Ti2IrPdGa2 (space group #187) by r2SCAN → electric field gradient V_zz at Ti -2.48 ×10²¹ V/m², asymmetry parameter η of the Ti EFG tensor 0.05, magnitude of C_Q(Ti) 14.8 MHz, highest NQR transition frequency for Ti 3.17 MHz, electric field gradient V_zz at Pd 10.0 ×10²¹ V/m², asymmetry parameter η of the Pd EFG tensor 0.00